Simulation summary

We ran r²SCAN on a (110)-cut slab of PdAl$_{2}$ (around 15 angstroms thick, outermost aluminum swapped out for gallium) and found that its work function is 4.55 eV.
When a (11$\bar{2}$0)-oriented AgAuPdSn surface (P3m1, trigonal) (7.7 Å thick film) is calculated with r2SCAN+D3(BJ)+SOC, the work function is 4.41 eV.